First-principles data

compound  symmetry  theory  E_form [eV per atom]
Pd8VMg2  C2/m  r²SCAN  -0.4
C16H12Br2N4O2  P-1  r2SCAN+rVV10  0.0